Simulation summary

| crystal | space group | system | method | remark | result |
|---|---|---|---|---|---|
| Mn<sub>2</sub>CaO<sub>8</sub> | P-3m1, #164 | - | vdW-DF2 | - | volume per atom 15.7 Å3/atom |
| YNiB2 | Amm2 | - | DFT (PBEsol) | - | lowest optical-branch frequency at the BZ center (negative for an imaginary mode) 146.4 cm-1 |
| ScLuRb<sub>2</sub>S<sub>4</sub> | P-3m1, #164 | - | r2SCAN meta-GGA | - | direction-averaged hole mass m<sub>h</sub> (harmonic mean) 0.627 m₀ |
| BaTa2O6 | P-31m | - | DFT-LDA | - | formation energy from the elements -3.33 eV/atom |
| SnMo<sub>2</sub>N | P6<sub>3</sub>/mmc, #194 | - | HSE12s | - | N(E) within ~0.2 eV of E<sub>F</sub> 0.565 states/eV per atom |
| Ge<sub>4</sub>AsP<sub>3</sub> | I4mm, #107 | at 3 GPa | r2SCAN meta-GGA | - | N(E) within ~0.2 eV of E<sub>F</sub> 0.191 states/eV per atom |
| ZnCoZr | Cmcm, #63 | +1.6% uniaxial strain along [001], other dimensions held | HISS | - | N(E) within ~0.2 eV of E<sub>F</sub> 0.393 states/eV per atom; total energy per atom referenced to zero strain 2.916 meV per atom; σ (uniaxial, tension positive) 3.784 GPa |
| Al2BP2As | P3m1 | +0.5% biaxial strain in the (0001) plane | DFT (PBEsol) | - | total energy per atom referenced to zero strain 0.536 meV per atom; mean in-plane normal stress in the tension-positive convention 0.963 GPa |
| La2Ir2GeSi | P4mm | - | PET-MAD-S 1.6 (machine-learned potential) | without LO-TO splitting | maximum zone-center phonon frequency (no LO-TO splitting) 320 cm-1 |
| ZnPtNiMg | F-43m, #216 | - | SCAN | doubtful: a missing or small moment may come from starting with too little spin, or none | formation energy from the elements -0.55 eV/atom |
| SrIn2P2 | R-3m | - | HSE06 hybrid DFT | - | calculated band-gap energy 0.85 eV |
| BaHgPH | P4/nmm | - | HSE06 hybrid DFT | - | formation energy from the elements -0.50 eV/atom |
| Ga5P2AsSb2 | R3m | - | r2SCANh | - | calculated minimum vertical band gap 0.360 eV |
| Pd<sub>2</sub>CaPSb | I4mm, #107 | - | r2SCAN+rVV10 | - | calculated band-gap energy 0.00 eV |
| Zn<sub>6</sub>CdTe<sub>7</sub> | R3m, #160 | - | DFT (PBEsol) | doubtful | orientationally averaged electronic relative permittivity ε<sub>r</sub>,∞ 9.126; average κ<sub>L</sub> at room temperature 7.225 W m⁻¹ K⁻¹; in-plane (⊥ c) lattice thermal conductivity at room temperature 7.905 W m⁻¹ K⁻¹; c-axis phonon thermal conductivity κ<sub>ph</sub> at room temperature 5.865 W m⁻¹ K⁻¹; mean phonon thermal conductivity κ<sub>ph</sub> at room temperature, excluding phonon-isotope scattering 7.443 W m⁻¹ K⁻¹; long-wavelength index of refraction (isotropic average) 3.021 |
| TiIrAs | P-62m | - | MS-PBEl | - | volume per atom 15.1 Å3/atom |
| In<sub>2</sub>Ni<sub>3</sub>Sb | P6/mmm, #191 | - | SG4 | - | N(E) within ~0.2 eV of E<sub>F</sub> 0.662 states/eV per atom |
| ScGaGe<sub>2</sub>O<sub>7</sub> | C2, #5 | - | HSE06 hybrid DFT | - | calculated minimum vertical band gap 5.366 eV |
| CdSr<sub>2</sub>O<sub>3</sub> | P-3m1, #164 | - | r2SCAN meta-GGA | - | formation energy from the elements -2.42 eV/atom |
| ZnCuAuAg | Pmmm, #47 | - | DFT-LDA | - | formation energy from the elements -0.12 eV/atom |
| Pt<sub>3</sub>Mg<sub>2</sub>As | R-3m, #166 | - | DFT (PBEsol) | - | lowest optical-branch frequency at the BZ center (negative for an imaginary mode) -48.52 cm-1 |
| Pt<sub>2</sub>MgBaSi | I-4m2, #119 | - | TM | - | volume per atom 20.6 Å3/atom |
| HgAg<sub>2</sub>GeS<sub>3</sub>Se | Cm, #8 | - | PET-OMat-S+D3(BJ) (machine-learned potential) | - | volume per atom 23.5 Å3/atom |
| LaCoAl5 | P4/mmm | - | r2SCAN+rVV10 | doubtful: it includes the strain energy of another functional's geometry | formation energy from the elements -0.35 eV/atom |